Computed values

Q: What does LAK on r²SCAN geometries give for an O atom (bonded to 4 In; 3.06 Å from the defect) at an O vacancy (charge 0; the missing O was bonded to 4 In; nearest metals In at 1.9 Å, In at 2.3 Å, In at 2.5 Å, In at 2.7 Å and Zn at 3.1 Å) in amorphous indium-zinc oxide (5:1 In:Zn) (remark: such values missed their lab check; a learned potential made the glass; it may ionize in a larger cell)?
A: The NQCC C_Q for ¹⁷O is 2.13 MHz.

Q: What does HSE06 on r²SCAN geometries give for an O atom (bonded to 4 Zn; 3.57 Å from the defect) at interstitial H (charge +1; as a hydroxyl; nearest metals Zn at 2.4 Å, Zn at 2.5 Å, Zn at 2.6 Å, Zn at 2.6 Å and Ga at 2.8 Å) in amorphous gallium-zinc oxide (1:5 Ga:Zn) (remark: such values missed their lab check; a learned potential made the glass)?
A: The NQCC C_Q for ¹⁷O is -2.44 MHz.

Task: estimate the DFT-r2SCAN result for an O atom (bonded to 2 In and 1 Ga; 3.50 Å from the defect) at interstitial H (charge -1; as a hydroxyl; nearest metals In at 2.6 Å, In at 2.6 Å, In at 3.0 Å, In at 3.0 Å and Ga at 3.2 Å) in amorphous indium-gallium oxide (3:1 In:Ga) (remark: such values missed their lab check; a learned potential made the glass; it may ionize in a larger cell; metals trap two of the electrons, and in HSE06 such forms are almost never as stable as charge +1; includes a lasting rearrangement of the glass).
Answer: NQCC C_Q for ¹⁷O 4.08 MHz and quadrupole asymmetry parameter η 0.37

Q: What does LAK on r²SCAN geometries give for an O atom (bonded to 1 In and 3 Zn; to 1 In and 2 Zn without the defect; 3.44 Å from the defect) at interstitial H (charge -1; as a hydroxyl; nearest metals Zn at 2.5 Å, In at 2.6 Å, In at 2.8 Å, Zn at 2.8 Å and In at 3.5 Å) in amorphous indium-zinc oxide (1:1 In:Zn) (remark: such values missed their lab check; a learned potential made the glass; it may ionize in a larger cell; metals trap two of the electrons, and in HSE06 such forms are almost never as stable as charge +1; includes a lasting rearrangement of the glass)?
A: The NQCC C_Q for ¹⁷O is 2.95 MHz.